First-principles data

Q: What does DFT (r2SCAN) give for KBa2Ta2VO9 (P-3m1) (remark: the magnetic order is undecided)?
A: The net magnetization is 0.00 μ_B/atom.

Task: estimate the hybrid DFT (HSE06) result for rhombohedral AlVO3 (No. 148).
Answer: net magnetization 0.00 μ_B/atom

Task: estimate the r²SCANh result for SrIr2S4 (P21/m).
Answer: net magnetization 0.00 μ_B/atom

Task: estimate the rev-vdW-DF2 result for tetragonal GeS2 (No. 137).
Answer: net magnetization 0.00 μ_B/atom